According to DFT (PBEsol), Al$_2$GaAs$_3$ (P3m1) has an a-axis lattice constant of 4.013 angstrom, a lattice parameter c of 9.823 angstrom, a crystal density of 4.223 g/cm3 and an average nearest-neighbor distance of 2.456 angstrom.
According to optB88-vdW, ordered W$_{0.5}$Mo$_{0.5}$Te$_2$ (P$\bar{6}$m2) (+0.5% biaxial strain parallel to (0001)) has a lowest optical phonon frequency at Γ (imaginary shown as negative) of 19.47 cm⁻¹.
According to PBEsol+D3, Ga$_4$SbN$_3$ (P$\bar{4}$3m) has an electronic density of states near the Fermi level (within about 0.2 eV) of 0.251 states/eV per atom.
According to DFT (PBEsol), AlLiPBr (R3m) has a V/N of 24.3 Å3/atom.
At the DFT-LDA level, a 2D form of SnSeS (biaxially strained in plane by +3%) shows a calculated smallest direct gap of 1.008 eV.
According to TPSS, RbBr2F (P4/mmm) has an effective mass of electrons of 0.38 m₀.
According to MACE-MPA-0 (machine-learned potential), ordered AlSb$_{0.25}$As$_{0.75}$ (P$\bar{4}$3m) has a V/N of 24.7 Å3/atom.
According to DFT (PBE), NbAlO$_4$ (P$\bar{4}$m2) has a calculated energy band gap of 2.22 eV.